According to DFT-PBE, Ni$_2$CoFe$_2$Mn (P2/m) has an a of 4.168 Å, a unit-cell parameter b of 2.760 Å, a c-axis length of 6.239 Å, a ρ of 8.119 g/cm^3, an average nearest-neighbor distance of 2.459 Å and a lattice parameter β (conventional cell) of 102.3 deg.
Experimentally, unstrained CdSnP2 (chalcopyrite, I-42d) has a density of 4.853 g/cm³ (X-ray). According to DFT-PBEsol, cadmium tin phosphide (P3m1) (+1% uniaxial strain along [11-20]) has an a of 4.142 Å, a c-axis length of 6.787 Å, a ρ of 4.787 g/cm^3, an average nearest-neighbor distance of 2.502 Å, a shortest Cd nearest-neighbour distance of 2.486 Å and a longest Cd–neighbour distance in the first coordination sphere of 2.634 Å.
At the DFT-PBEsol level, a 2D sheet of thallium gallium diselenide shows an a of 3.902 Å, an average nearest-neighbor distance of 2.575 Å and a distance between the outermost atomic planes of 5.147 Å.
At the DFT-PBE level, RuTiO$_4$ (P2$_1$/c) (+2% biaxial strain in the (010) plane) shows an a of 4.999 Å, a unit-cell parameter b of 4.792 Å, a c-axis length of 5.021 Å, a ρ of 5.882 g/cm^3, an average nearest-neighbor distance of 1.987 Å and a shortest O nearest-neighbour distance of 1.987 Å.
At the DFT-PBE level, In$_2$Sr$_4$PN (Amm2) (-1% uniaxial strain along [100]) shows an a of 5.503 Å, a unit-cell parameter b of 3.941 Å, a c-axis length of 22.45 Å, a ρ of 4.264 g/cm^3, an average nearest-neighbor distance of 2.845 Å and a shortest P nearest-neighbour distance of 2.877 Å.
According to DFT-PBE, antiperovskite RhFe$_3$N has an a of 3.847 Å, a ρ of 8.293 g/cm^3, an average nearest-neighbor distance of 2.083 Å, a shortest Fe nearest-neighbour distance of 1.924 Å and a longest Fe–neighbour distance in the first coordination sphere of 1.924 Å.
According to DFT-PBEsol, AlScIn$_4$As$_5$N (P3m1) has an a of 4.118 Å, a c-axis length of 20.33 Å, a ρ of 5.116 g/cm^3 and an average nearest-neighbor distance of 2.441 Å.
According to DFT-r2SCAN, TiHf$_3$N$_4$ (Pm$\bar{3}$m) has an a of 4.460 Å, a ρ of 11.97 g/cm^3, an average nearest-neighbor distance of 2.230 Å, a shortest Ti nearest-neighbour distance of 2.230 Å and a longest Ti–neighbour distance in the first coordination sphere of 2.230 Å.
According to DFT-PBEsol, NiFeW$_4$B$_4$ (C2/m) (-3% biaxial strain in the (100) plane) has an a of 8.536 Å, a unit-cell parameter b of 3.070 Å, a c-axis length of 8.140 Å, a ρ of 15.14 g/cm^3, an average nearest-neighbor distance of 2.062 Å and a shortest Ni nearest-neighbour distance of 2.061 Å.
Experimentally, unstrained RuO4 (orthorhombic) has a density of 3.29 g/cm³ (294 K). According to r²SCAN+D3(BJ), cubic ruthenium tetroxide (-1.2% biaxial strain in the (111) plane) has an a of 8.294 Å, a ρ of 3.845 g/cm^3, an average nearest-neighbor distance of 1.688 Å, a shortest Ru nearest-neighbour distance of 1.688 Å, a longest Ru–neighbour distance in the first coordination sphere of 1.688 Å and a relative change in the (111) interplanar spacing of 0.689 %.
According to DFT-PBEsol, CdPbSSe (R3m) (at 1 GPa) has an a of 4.057 Å, a c-axis length of 19.82 Å, a ρ of 7.592 g/cm^3, an average nearest-neighbor distance of 2.802 Å, a shortest Se nearest-neighbour distance of 2.822 Å and a longest Se–neighbour distance in the first coordination sphere of 2.996 Å.
In the lab, unstrained WSe2 (P63/mmc) shows a = 3.28 Å and a density of 9.2 g/cm³. At the PBE+D3(BJ) level, 2H-tungsten diselenide (P6$_3$/mmc) (-1.5% biaxial strain in the (0001) plane) shows an a of 3.232 Å, a c-axis length of 12.87 Å, a ρ of 9.755 g/cm^3, an average nearest-neighbor distance of 2.528 Å, a shortest Se nearest-neighbour distance of 2.528 Å and a longest Se–neighbour distance in the first coordination sphere of 2.528 Å.
According to PBE+D3(BJ), Sn$_2$GeSe$_6$ (P$\bar{3}$1m) (at 3 GPa) has an a of 6.468 Å, a c-axis length of 5.645 Å, a ρ of 6.365 g/cm^3, an average nearest-neighbor distance of 2.618 Å, a shortest Se nearest-neighbour distance of 2.596 Å and a longest Se–neighbour distance in the first coordination sphere of 2.695 Å.
According to DFT-PBE, ZnHgTe$_2$ (P$\bar{4}$m2) has an a of 4.527 Å, a c-axis length of 6.460 Å, a ρ of 6.538 g/cm^3 and an average nearest-neighbor distance of 2.742 Å.
At the DFT-PBEsol level, AlInCu$_2$O$_4$ (P$\bar{6}$m2) shows an a of 3.069 Å, a c-axis length of 23.07 Å, a ρ of 5.874 g/cm^3, an average nearest-neighbor distance of 1.894 Å, a shortest In nearest-neighbour distance of 2.133 Å and a longest In–neighbour distance in the first coordination sphere of 2.133 Å.
According to DFT-PBEsol, HfGe$_2$SiO$_8$ (Pmmm) (+1.5% uniaxial strain along [001]) has an a of 2.901 Å, a unit-cell parameter b of 6.395 Å, a c-axis length of 6.484 Å, a ρ of 6.624 g/cm^3, an average nearest-neighbor distance of 1.882 Å and a shortest O nearest-neighbour distance of 1.839 Å.